Computed values

- P_Cu substitutional defect at the (112) symmetric [1-10]-tilt grain boundary in θ-CuAl2, optimal segregation site, A = 0.83 nm² per solute atom: r2SCAN shortest P–Al interatomic distance involving the solute 2.37 Å, shortest P–Cu interatomic distance involving the solute 2.42 Å, Voronoi cell volume of the P solute 14.7 Å³